DFT results

Sr3GaP3 (Cmce) by r²SCAN+rVV10 => Ga–P nearest-neighbor distance 2.40 Å, Sr–Ga nearest-neighbor distance 3.07 Å, Sr–P nearest-neighbor distance 3.08 Å